Computed values

Task: estimate the GGA-PBEsol result for the P_Pb defect in trigonal Pb2Mo [P3212] (1 in 18).
Answer: substitutional energy -0.97 eV

Task: estimate the GGA-PBEsol result for the Cd_Tl defect in triclinic BiTl2SbTe4 [P-1] (1 in 8).
Answer: calculated width of the largest electronic gap close to EF 0.309 eV and calculated energy of the lowest unoccupied state relative to the highest occupied state 0.000 eV

Q: What does GFN1-xTB (tight binding) give for monoclinic AlGa2BAs4 [Pm]?
A: The bulk elastic modulus is 73 GPa.

Q: What does PET-OMat-S (machine-learned potential) give for monoclinic Pb5S4Te [C2/m] (remark: without LO-TO splitting)?
A: The highest Γ-point phonon frequency is 205 cm⁻¹.

Q: What does r2SCAN+rVV10 give for a neutral Mo-on-Nb antisite in NbMoS4 [P-6m2] (24-atom cell, from the pure elements) (remark: doubtful: it includes the strain energy of another functional's geometry)?
A: The ΔEf is 0.46 eV.

Task: estimate the GGA-PBE result for a (11-20)-oriented trigonal ZnCdMg2O4 surface [P3m1] (4.9 Å film) (remark: doubtful: it includes the strain energy of another functional's geometry).
Answer: surface energy σ 1.19 J/m²

Q: What does GGA-PBE give for a (001)-oriented tetragonal Sc4YN5 surface [I4/m] (4.6 Å film)?
A: The mean NN distance is 2.151 Å, the geometric slab thickness excluding atomic radii is 2.621 Å and the shortest interatomic distance is 2.115 Å.

Task: estimate the PBE+D3(BJ) result for the In_Li× defect in tetragonal InLiO2 [P4/nmm] (under +1.5% of biaxial strain in the (001) plane (on the ordered crystal's own axes), 32-atom cell, from the pure elements).
Answer: ΔEf 3.08 eV

Task: estimate the PBE+D3(BJ) result for rhombohedral BiSbSe3 [R3m].
Answer: enthalpy of formation -0.33 eV/atom

Q: What does DFT-LDA give for Fe2CoNi [Pmmm] (remark: doubtful: it includes the strain energy of another functional's geometry)?
A: The enthalpy of formation is 0.03 eV/atom.

Q: What does DFT-LDA give for a (0001) film of Co2Fe (about 12 Å thick ({111} on the underlying cubic axes), with Pt for the outermost Co)?
A: The magnetization M is 1.52 μB per atom.

Q: What does r2SCAN meta-GGA give for In substituting for Zn in CaZn2Sb2 [P-3m1] (1 in 12)?
A: The unit cell dimension a is 4.496 Å, the cell length c is 7.418 Å, the doped-site bond distance d_avg, averaged over the 4 nearest neighbours is 2.861 Å and the per-atom volume change ΔV/V0 is 1.891 %.